Computed values

An isolated sheet of Sb<sub>4</sub>S<sub>3</sub>Te<sub>3</sub> [Cm] (number of layers: 3) was studied in revPBE+D3 (remark: doubtful), where its EA equals 5.42 eV.
Ti<sub>2</sub>LaKO<sub>6</sub> [P4/mmm] was studied in DFT-r2SCAN, where its a equals 3.906 Å and its lattice parameter c equals 7.839 Å.
SnZrS<sub>4</sub> [P2/m] was studied in rVV10 (remark: doubtful: it includes the strain energy of another functional's geometry), where its formation energy equals -1.03 eV per atom.
the (110) L10 NiFe surface (film 5.2 angstroms in thickness) was studied in DFT-r2SCAN, where its density of states N(E) averaged over approximately E<sub>F</sub> ± 0.2 eV equals 0.828 states/eV per atom, its spin polarization near the Fermi level equals -65.26 % and its maximum atom-resolved spin moment equals 3.174 μB.
the (010) ZnMgO<sub>2</sub> surface [C2/m] (film 7.5 angstroms in thickness) was studied in DFT-PBEsol, where its ionisation energy equals 4.82 eV.
Within DFT-PBE, the Ga<sub>Ge</sub> defect in Sn<sub>3</sub>SiGe<sub>2</sub>C<sub>6</sub> [Cm] (1 in every 6 substituted) is found to have an a of 5.903 Å, a lattice parameter b of 10.21 Å, a lattice parameter c of 5.926 Å, a mean dopant-site bond length (CN = 4) of 2.109 Å and an atomic volume change ΔΩ/Ω<sub>0</sub> of 0.140 %.
The neutral V<sub>Zn</sub> defect (next to 3 Se and 1 Te) in Zn<sub>2</sub>Hg<sub>3</sub>SeTe<sub>4</sub> [Cm] (30-atom supercell, referenced to the pure elements) was studied in PBE+D3(BJ) (remark: doubtful: it includes the strain energy of another functional's geometry), where its energy of formation equals 1.60 eV.
The (100) surface of NaAuO2 [C2/m] (11.9 Å film) was studied in DFT (LDA), where its EA equals 5.10 eV.